1. TlTa3O6(SeO3)2 [P-3m1]: r2SCAN electron effective mass 1.20 m₀
2. Ag2MnSiS4 [I-42m, tetragonal]: r2SCAN electron effective mass 0.48 m₀
3. RbCdGeP2 [P-1, triclinic]: r²SCAN+rVV10 electron effective mass 0.69 m₀
4. Bi3O2F5 [Pnma]: r2SCAN electron effective mass 0.77 m₀
5. CsGdMgTe3 [Cmcm, orthorhombic]: r²SCAN+rVV10 electron effective mass 27.00 m₀
6. NbO2F [Amm2]: r2SCAN electron effective mass 0.50 m₀
7. Y2SbH3 [C2/m, monoclinic]: r2SCAN electron effective mass 0.50 m₀
8. CH6N6O5 [P-1, triclinic]: r²SCAN+rVV10 electron effective mass 19.00 m₀
9. Cs2HgAlBr5 [I4mm]: r²SCAN+rVV10 electron effective mass 1.10 m₀
10. YVCo2Sb2 [Pmn21, orthorhombic]: r2SCAN electron effective mass 2.30 m₀
11. C24H18N6O2 [P-1, triclinic]: r²SCAN+rVV10 electron effective mass 3.90 m₀
12. C15H14N2O6 [P-1, triclinic]: r²SCAN+rVV10 electron effective mass 6.80 m₀
13. NaTmMgCl6 [P-31c]: r²SCAN+rVV10 electron effective mass 2.50 m₀
14. GdRhCl6 [C2, monoclinic]: r²SCAN+rVV10 electron effective mass 2.70 m₀
15. Ba3PdBi2 [Pnma, orthorhombic]: r²SCAN+rVV10 electron effective mass 0.52 m₀
16. Sr5Ca3Mn5Ti3O24 [P1, triclinic]: r²SCAN+U electron effective mass 0.48 m₀
17. C14H10N4 [P21/c, monoclinic]: r²SCAN+rVV10 electron effective mass 1.80 m₀
18. CaEuH2Br2 [P4mm, tetragonal]: r2SCAN electron effective mass 0.73 m₀
19. NaBaTbWO6 [F-43m, cubic]: r2SCAN electron effective mass 0.67 m₀
20. CuScS2 [Pnma]: r2SCAN electron effective mass 1.10 m₀
21. Cs4Pm3YS8 [R-3m, rhombohedral]: r²SCAN+rVV10 electron effective mass 0.50 m₀
22. Cs3Cd2F7 [I4/mmm, tetragonal]: r2SCAN electron effective mass 0.50 m₀
23. K2NiPd3F12 [P1, triclinic]: r²SCAN+U electron effective mass 5.00 m₀
24. PtSi64 [P-43m, cubic]: r2SCAN electron effective mass 0.31 m₀
25. Ho7FeI12 [R-3]: r²SCAN+rVV10 electron effective mass 4.30 m₀
26. CuMo2O7 [P2/c]: r2SCAN electron effective mass 4.20 m₀
27. LuSCl [Pmmn, orthorhombic]: r²SCAN+rVV10 electron effective mass 0.73 m₀
28. C7H8N2O2 [Cc, monoclinic]: r²SCAN+rVV10 electron effective mass 3.60 m₀
29. C7H10N2O5 [P21]: r²SCAN+rVV10 electron effective mass 12.00 m₀
30. UO2Br2 [Pnma, orthorhombic]: r2SCAN electron effective mass 28.00 m₀
31. Hg2CrF8 [C2/m]: r²SCAN+U+rVV10 electron effective mass 17.00 m₀
32. IrI2Cl [C2/m, monoclinic]: r²SCAN+rVV10 electron effective mass 1.10 m₀